First-principles data

According to rev-vdW-DF2, a SiH$_4$ adsorbate on Si-terminated NiSi$_2$(111) bearing 9.5 Cl atoms nm⁻² (periodic surface cell of 1.15 square nanometres) (remark: this method missed its lab check on clean surfaces; the surface itself rearranges) has an energy of adsorption (negative = exothermic) of -0.18 eV and a ΔE$_{ads}$ relative to the clean surface (positive = weaker adsorption) of 0.02 eV.
At the r2SCAN+rVV10//rev-vdW-DF2 level, SiCl4 adsorbed on Si-terminated tetragonal MoSi2(112) precovered with 3.6 (Cp) per nm² (periodic surface cell of 1.65 square nanometres) (remark: the same calculation in rev-vdW-DF2 missed its lab check on clean surfaces; the search may have missed a lower arrangement of the layer) shows an energy of adsorption (negative = exothermic) of -0.40 eV.
According to optB88-vdW//rev-vdW-DF2, H2O adsorbed on Ru(10-15) precovered with 2.2 tmm per nm² (1.35 nm² cell, tmm: trimethylenemethane) (remark: the same calculation in rev-vdW-DF2 missed its lab check on clean surfaces; the layer rearranges into a lower form than its reference; the search may have missed a lower arrangement of the layer) has an energy of adsorption (negative = exothermic) of -0.59 eV and a ΔE$_{ads}$ relative to the clean surface (positive = weaker adsorption) of 0.24 eV.
At the rev-vdW-DF2 level, CH$_3$CH(CH$_3$)OH on Cl-precovered Rh(111) (6.0 Cl/nm²) (periodic surface cell of 1.01 square nanometres) (remark: this method missed its lab check on clean surfaces) shows an energy of adsorption (negative = exothermic) of -0.85 eV and a ΔE$_{ads}$ relative to the clean surface (positive = weaker adsorption) of -0.03 eV.
At the vdW-DF2 level, MoCl$_5$ adsorbed on the clean Ni(111) surface (1.20 intact molecules per nm²) (remark: the same calculation in r2SCAN+rVV10 missed its lab check) shows an adsorption energy, defined as E(adsorbate/surface) − E(surface) − E(free adsorbate) of -2.45 eV.
At the r2SCAN+rVV10//rev-vdW-DF2 level, SiHCl$_3$ on Si-terminated ZrSi$_2$(021) (cell axes c < a < b) (remark: the same calculation in rev-vdW-DF2 missed its lab check) shows an energy of adsorption (negative = exothermic) of -0.39 eV and a formation energy taking HCl(g), SiH$_4$(g) and H$_2$(g) as reference states of -2.93 eV.
At the optB88-vdW//rev-vdW-DF2 level, CH$_3$CH(CH$_3$)OH on O-precovered Mo(110) (10.7 O/nm²) (periodic surface cell of 1.12 square nanometres) (remark: the same calculation in rev-vdW-DF2 missed its lab check on clean surfaces; the layer has a lower arrangement that the search missed) shows an energy of adsorption (negative = exothermic) of -1.45 eV.
At the optB88-vdW//rev-vdW-DF2 level, RuCp2 adsorbed on Al-terminated RuAl(100) precovered with 16.1 H per nm² (periodic surface cell of 1.61 square nanometres) (remark: the same calculation in rev-vdW-DF2 missed its lab check on clean surfaces) shows an energy of adsorption (negative = exothermic) of -1.88 eV.
According to optB88-vdW//rev-vdW-DF2, AlCl adsorbed on the Al-terminated NiAl(100) surface (remark: the same calculation in rev-vdW-DF2 missed its lab check) has an energy of adsorption (negative = exothermic) of -2.63 eV and a formation energy (reference species: Al(s), HCl(g), H$_2$(g)) of -2.43 eV.
According to rev-vdW-DF2, IrCl(CO)3 adsorbed on Si-terminated IrSi(011) (axes b < a < c) precovered with 7.6 CH3 per nm² (periodic surface cell of 1.57 square nanometres) (remark: this method missed its lab check on clean surfaces; an adsorbed state may be short-lived) has an energy of adsorption (negative = exothermic) of -0.48 eV.
At the rev-vdW-DF2//r2SCAN+rVV10 level, ZnEt2 adsorbed on bare monoclinic ZrO2(001) (coverage 0.93 per nm², intact) (remark: not checked against measurements; the surface is metastable, as it has a lower form) shows an adsorption energy, defined as E(adsorbate/surface) − E(surface) − E(free adsorbate) of -1.26 eV.
At the rev-vdW-DF2 level, MoCl4 adsorbed on Si-terminated Mo3Si(110) precovered with 7.4 CH3 per nm² (1.35 nm² cell) (remark: this method missed its lab check on clean surfaces; the layer has a lower arrangement that the search missed) shows an energy of adsorption (negative = exothermic) of -0.34 eV.